Within PET-OMat-S (machine-learned potential), CuNiIrBa (space group #160) is found to have a C44 of 10.08 GPa and a Poisson's ratio (Voigt–Reuss–Hill average) of 0.331. Within EAM (force field), Al$_{9}$CuAg$_{2}$ (space group #164) is found to have a C44 of 29.75 GPa, a Poisson's ratio (Voigt–Reuss–Hill average) of 0.355, a longitudinal acoustic velocity (polycrystalline average) of 5.722 km s⁻¹, a v$_{t}$ (polycrystal) of 2.712 km s⁻¹ and a Debye temperature from elastic constants of 358.2 K. ordered MgSn$_{0.5}$Ge$_{0.5}$S$_{3}$ (space group #146) was studied in SevenNet-l3i5 (machine-learned potential), where its C44 equals 19.82 GPa, its Poisson's ratio (Voigt–Reuss–Hill average) equals 0.335, its longitudinal acoustic velocity (polycrystalline average) equals 5.340 km s⁻¹, its v$_{t}$ (polycrystal) equals 2.658 km s⁻¹ and its Debye temperature from elastic constants equals 324.6 K. Ba$_{2}$SF$_{2}$ (space group #164) was studied in PET-MAD-S 1.6+D3(BJ) (machine-learned potential), where its C44 equals 29.49 GPa, its Poisson's ratio (Voigt–Reuss–Hill average) equals 0.281, its longitudinal acoustic velocity (polycrystalline average) equals 4.432 km s⁻¹, its v$_{t}$ (polycrystal) equals 2.447 km s⁻¹ and its Debye temperature from elastic constants equals 278.7 K. CuAgZn (space group #156) was studied in SevenNet-l3i5 (machine-learned potential), where its C44 equals 23.04 GPa, its Poisson's ratio (Voigt–Reuss–Hill average) equals 0.399, its longitudinal acoustic velocity (polycrystalline average) equals 4.090 km s⁻¹, its v$_{t}$ (polycrystal) equals 1.675 km s⁻¹ and its Debye temperature from elastic constants equals 228.6 K. Within PBEsol, Co$_{4}$RhZr (space group #216) is found to have a C44 of 92.74 GPa, a maximum spin magnetic moment on a single atom of 1.530 Bohr magnetons, a Poisson's ratio (Voigt–Reuss–Hill average) of 0.323, a longitudinal acoustic velocity (polycrystalline average) of 5.963 km s⁻¹, a v$_{t}$ (polycrystal) of 3.052 km s⁻¹ and a Debye temperature from elastic constants of 438.3 K. ZnIn2PbCl6 (space group R3) was studied in HSE06, where its C44 equals 1.36 GPa. Within PBEsol, PdGa2 (space group Fm-3m) is found to have a C44 of 24.18 GPa, a Poisson's ratio (Voigt–Reuss–Hill average) of 0.419, a longitudinal acoustic velocity (polycrystalline average) of 4.098 km s⁻¹, a v$_{t}$ (polycrystal) of 1.533 km s⁻¹ and a Debye temperature from elastic constants of 201.0 K. Within PET-OMat-S (machine-learned potential), TaSc$_{4}$Mg$_{3}$ (space group #123) is found to have a C44 of 47.28 GPa, a Poisson's ratio (Voigt–Reuss–Hill average) of 0.306, a longitudinal acoustic velocity (polycrystalline average) of 4.654 km s⁻¹, a v$_{t}$ (polycrystal) of 2.461 km s⁻¹ and a Debye temperature from elastic constants of 289.3 K. Al$_{2}$Ag$_{3}$Cu$_{3}$ (space group #189) was studied in PET-OMAD-S (machine-learned potential), where its C44 equals 48.57 GPa, its Poisson's ratio (Voigt–Reuss–Hill average) equals 0.307, its longitudinal acoustic velocity (polycrystalline average) equals 4.738 km s⁻¹, its v$_{t}$ (polycrystal) equals 2.498 km s⁻¹ and its Debye temperature from elastic constants equals 342.9 K. ordered Cs$_{0.5}$RbNa$_{1.5}$As (space group #166) was studied in SevenNet-l3i5 (machine-learned potential), where its C44 equals 6.81 GPa, its maximum zone-centre phonon frequency ω$_{max}$ of the modelled cell equals 245.8 1/cm, its Poisson's ratio (Voigt–Reuss–Hill average) equals 0.324, its longitudinal acoustic velocity (polycrystalline average) equals 2.694 km s⁻¹, its v$_{t}$ (polycrystal) equals 1.374 km s⁻¹ and its Debye temperature from elastic constants equals 134.5 K. Within PET-OMAD-S (machine-learned potential), In$_{7}$PSb$_{6}$ (space group #119) is found to have a C44 of 27.46 GPa, a Poisson's ratio (Voigt–Reuss–Hill average) of 0.303, a hardness (Vickers, empirical estimate) of 3.060 GPa, a longitudinal acoustic velocity (polycrystalline average) of 3.575 km s⁻¹, a v$_{t}$ (polycrystal) of 1.902 km s⁻¹ and a Debye temperature from elastic constants of 197.0 K. RuMgAs (space group #129) was studied in MACE-MPA-0 (machine-learned potential), where its C44 equals 29.91 GPa, its Poisson's ratio (Voigt–Reuss–Hill average) equals 0.304, its longitudinal acoustic velocity (polycrystalline average) equals 5.024 km s⁻¹, its v$_{t}$ (polycrystal) equals 2.666 km s⁻¹ and its Debye temperature from elastic constants equals 343.4 K. Within SevenNet-0 (machine-learned potential), Ba2YO4 (space group I4/mmm) is found to have a C44 of 33.79 GPa, a Poisson's ratio (Voigt–Reuss–Hill average) of 0.288, a longitudinal acoustic velocity (polycrystalline average) of 5.046 km s⁻¹, a v$_{t}$ (polycrystal) of 2.753 km s⁻¹ and a Debye temperature from elastic constants of 342.4 K. W$_{5}$Ta$_{2}$Ti (space group #139) was studied in PET-OMat-S (machine-learned potential), where its C44 equals 61.24 GPa, its Poisson's ratio (Voigt–Reuss–Hill average) equals 0.371, its longitudinal acoustic velocity (polycrystalline average) equals 4.425 km s⁻¹, its v$_{t}$ (polycrystal) equals 2.002 km s⁻¹ and its Debye temperature from elastic constants equals 263.6 K. Within MACE-MPA-0 (machine-learned potential), Rh$_{2}$Mo$_{5}$Ta (space group #115) is found to have a C44 of 57.43 GPa, a Poisson's ratio (Voigt–Reuss–Hill average) of 0.367, a longitudinal acoustic velocity (polycrystalline average) of 5.646 km s⁻¹, a v$_{t}$ (polycrystal) of 2.586 km s⁻¹ and a Debye temperature from elastic constants of 346.8 K. Al$_{5}$Ag$_{4}$Ni (space group #123) was studied in PET-OMat-S (machine-learned potential) (remark: doubtful: the cell is unstable against strain in DFT), where its C44 equals 2.61 GPa and its Poisson's ratio (Voigt–Reuss–Hill average) equals 0.440. MgSrTe$_{2}$ (space group #166) was studied in PET-OMAD-S (machine-learned potential), where its C44 equals 27.33 GPa, its Poisson's ratio (Voigt–Reuss–Hill average) equals 0.259, its longitudinal acoustic velocity (polycrystalline average) equals 3.793 km s⁻¹, its v$_{t}$ (polycrystal) equals 2.163 km s⁻¹ and its Debye temperature from elastic constants equals 229.1 K. Within PET-OMAD-S (machine-learned potential), Al$_{2}$ScSi$_{2}$ (space group #164) is found to have a C44 of 56.96 GPa, a Poisson's ratio (Voigt–Reuss–Hill average) of 0.286, a longitudinal acoustic velocity (polycrystalline average) of 6.998 km s⁻¹, a v$_{t}$ (polycrystal) of 3.829 km s⁻¹ and a Debye temperature from elastic constants of 484.3 K. Ti2MoIr (space group Fm-3m, No. 225) was studied in PBEsol, where its C44 equals 86.02 GPa, its Poisson's ratio (Voigt–Reuss–Hill average) equals 0.311, its longitudinal acoustic velocity (polycrystalline average) equals 5.746 km s⁻¹, its v$_{t}$ (polycrystal) equals 3.006 km s⁻¹ and its Debye temperature from elastic constants equals 408.7 K. Cu$_{4}$Sc$_{3}$Y (space group #123) was studied in SevenNet-0 (machine-learned potential), where its C44 equals 23.80 GPa, its Poisson's ratio (Voigt–Reuss–Hill average) equals 0.385, its longitudinal acoustic velocity (polycrystalline average) equals 4.557 km s⁻¹, its v$_{t}$ (polycrystal) equals 1.972 km s⁻¹ and its Debye temperature from elastic constants equals 252.9 K. Within MACE-MPA-0 (machine-learned potential), GaAuTiSc (space group #99) is found to have a C44 of 63.24 GPa, a Poisson's ratio (Voigt–Reuss–Hill average) of 0.313, a longitudinal acoustic velocity (polycrystalline average) of 4.335 km s⁻¹, a v$_{t}$ (polycrystal) of 2.263 km s⁻¹ and a Debye temperature from elastic constants of 289.1 K. Within PET-OMat-S (machine-learned potential), GaZnCo$_{6}$Si$_{4}$ (space group #191) is found to have a C44 of 105.5 GPa, a Poisson's ratio (Voigt–Reuss–Hill average) of 0.240, a longitudinal acoustic velocity (polycrystalline average) of 6.869 km s⁻¹, a v$_{t}$ (polycrystal) of 4.015 km s⁻¹ and a Debye temperature from elastic constants of 563.9 K. ZnCo3Al2 (space group P4/mmm) was studied in PET-OMat-S (machine-learned potential), where its C44 equals 134.5 GPa, its Poisson's ratio (Voigt–Reuss–Hill average) equals 0.248, its longitudinal acoustic velocity (polycrystalline average) equals 6.616 km s⁻¹, its v$_{t}$ (polycrystal) equals 3.828 km s⁻¹ and its Debye temperature from elastic constants equals 557.7 K. Within PBEsol, PbNa$_{2}$OTe (space group #123) is found to have a C44 of 23.77 GPa, a Poisson's ratio (Voigt–Reuss–Hill average) of 0.252, a longitudinal acoustic velocity (polycrystalline average) of 3.756 km s⁻¹, a v$_{t}$ (polycrystal) of 2.163 km s⁻¹ and a Debye temperature from elastic constants of 256.3 K. Within PET-MAD-S 1.6 (machine-learned potential), Al$_{2}$GaPAs$_{2}$ (space group #119) is found to have a C44 of 54.69 GPa, a Poisson's ratio (Voigt–Reuss–Hill average) of 0.248, a hardness (Vickers, empirical estimate) of 6.362 GPa, a longitudinal acoustic velocity (polycrystalline average) of 5.742 km s⁻¹, a v$_{t}$ (polycrystal) of 3.323 km s⁻¹ and a Debye temperature from elastic constants of 391.4 K. Within PET-OMAD-S (machine-learned potential), In$_{2}$YKCl$_{6}$ (space group #146) is found to have a C44 of 7.34 GPa, a Poisson's ratio (Voigt–Reuss–Hill average) of 0.380, a longitudinal acoustic velocity (polycrystalline average) of 2.694 km s⁻¹, a v$_{t}$ (polycrystal) of 1.184 km s⁻¹ and a Debye temperature from elastic constants of 125.1 K. Within WC, ZrAuAl (space group F-43m) is found to have a C44 of 65.40 GPa, a Poisson's ratio (Voigt–Reuss–Hill average) of 0.305, a longitudinal acoustic velocity (polycrystalline average) of 4.901 km s⁻¹, a v$_{t}$ (polycrystal) of 2.594 km s⁻¹ and a Debye temperature from elastic constants of 315.6 K. BiSO (space group I4/mmm) was studied in PET-OMAD-S (machine-learned potential), where its C44 equals 9.23 GPa and its Poisson's ratio (Voigt–Reuss–Hill average) equals 0.356. SnInScSrO$_{6}$ (space group #146) was studied in MACE-MPA-0 (machine-learned potential), where its C44 equals 49.19 GPa, its Poisson's ratio (Voigt–Reuss–Hill average) equals 0.309, its longitudinal acoustic velocity (polycrystalline average) equals 6.084 km s⁻¹, its v$_{t}$ (polycrystal) equals 3.195 km s⁻¹ and its Debye temperature from elastic constants equals 444.4 K. HfRb$_{2}$Cl$_{4}$Br$_{2}$ (space group #87) was studied in PET-OMat-S+D3(BJ) (machine-learned potential), where its C44 equals 6.48 GPa, its Poisson's ratio (Voigt–Reuss–Hill average) equals 0.314, its longitudinal acoustic velocity (polycrystalline average) equals 2.293 km s⁻¹, its v$_{t}$ (polycrystal) equals 1.195 km s⁻¹ and its Debye temperature from elastic constants equals 127.1 K. PdCoSc$_{2}$ (space group #123) was studied in MACE-MPA-0 (machine-learned potential), where its C44 equals 45.82 GPa, its Poisson's ratio (Voigt–Reuss–Hill average) equals 0.315, its longitudinal acoustic velocity (polycrystalline average) equals 5.246 km s⁻¹, its v$_{t}$ (polycrystal) equals 2.725 km s⁻¹ and its Debye temperature from elastic constants equals 356.3 K.